Within detailed balance with unit sticking on rev-vdW-DF2, Al(CH3)Cl2 adsorbed on Mo(111) (remark: this method missed its lab check on binding energies) is found to have a log10 k_des (s⁻¹) at 200 °C of -19.2, a log10 k_des (s⁻¹) at 300 °C of -12.8 and a log10 k_des (s⁻¹) at 400 °C of -8.3.